DFT results

AgPtTe4 (C2/m, No. 12)
functional: r2SCAN+rVV10
energy of formation: -0.2 eV per atom

La2Zn5In (Cmcm)
functional: DFT-r2SCAN
energy of formation: -0.4 eV per atom

C18H15NO5 (Cc)
functional: r2SCAN+rVV10
energy of formation: -0.2 eV per atom

Nb3Te5 (P1)
functional: r2SCAN+rVV10
energy of formation: -0.5 eV per atom

Fe7GaAl4 (P-3m1, No. 164)
functional: DFT-r2SCAN
energy of formation: -0.2 eV per atom

CoTi4Te4 (Ibam, No. 72)
functional: r2SCAN+rVV10
energy of formation: -0.7 eV per atom

Y2AgHg (Fm-3m, No. 225)
functional: DFT-r2SCAN
energy of formation: -0.5 eV per atom

MnNi14Ga (Amm2, No. 38)
functional: DFT-r2SCAN
energy of formation: -0.1 eV per atom

SrPt2GaSn (P21/m, No. 11)
functional: DFT-r2SCAN
energy of formation: -0.9 eV per atom

K3Bi3SnS8 (R-3m, No. 166)
functional: r2SCAN+rVV10
energy of formation: -0.9 eV per atom

MnTeS (F-43m, No. 216)
functional: DFT-r2SCAN
energy of formation: -0.6 eV per atom

Pd5In2Sn (I4/mmm, No. 139)
functional: DFT-r2SCAN
energy of formation: -0.5 eV per atom

RbMn3O6 (C2/m, No. 12)
functional: r2SCAN+U
energy of formation: -2.0 eV per atom

C19H13ClN2 (P-1, No. 2)
functional: r2SCAN+rVV10
energy of formation: 0.0 eV per atom

CsRb2Np3O12 (R-3m)
functional: DFT-r2SCAN
energy of formation: -2.6 eV per atom

Fe2NiAu (P4/mmm, No. 123)
functional: DFT-r2SCAN
energy of formation: 0.0 eV per atom

TbNiGa2 (Cmcm, No. 63)
functional: DFT-r2SCAN
energy of formation: -0.7 eV per atom

RaSbO2Br (Cmcm, No. 63)
functional: DFT-r2SCAN
energy of formation: -2.2 eV per atom

UAmS3 (Pnma, No. 62)
functional: DFT-r2SCAN
energy of formation: -2.1 eV per atom

Ba2AgO (P21/c)
functional: r2SCAN+rVV10
energy of formation: -1.4 eV per atom

BaSr2In (Immm, No. 71)
functional: DFT-r2SCAN
energy of formation: -0.3 eV per atom

YFeRuGe2 (I-4m2, No. 119)
functional: DFT-r2SCAN
energy of formation: -0.6 eV per atom

hydrohalite (NaCl·2H2O)
functional: r2SCAN+rVV10
energy of formation: -1.3 eV per atom

Na3Tb2YTe6 (C2/m, No. 12)
functional: r2SCAN+rVV10
energy of formation: -1.6 eV per atom

Ca2CoPt3Si4 (P-4m2, No. 115)
functional: DFT-r2SCAN
energy of formation: -0.9 eV per atom

Tl2PuO2Cl4 (C2/m, No. 12)
functional: r2SCAN+rVV10
energy of formation: -1.8 eV per atom

ZrAgInSn (Pmmm, No. 47)
functional: DFT-r2SCAN
energy of formation: -0.3 eV per atom

Bi (Pnma, No. 62)
functional: r2SCAN+rVV10
energy of formation: 0.0 eV per atom

BiPd6O8 (Fm-3m)
functional: DFT-r2SCAN
energy of formation: -0.7 eV per atom

TiFeNiGa (F-43m)
functional: DFT-r2SCAN
energy of formation: -0.4 eV per atom

SrCaPdO3 (C2/m)
functional: DFT-r2SCAN
energy of formation: -2.3 eV per atom

C15H16N5O3 (P-1)
functional: r2SCAN+rVV10
energy of formation: -0.1 eV per atom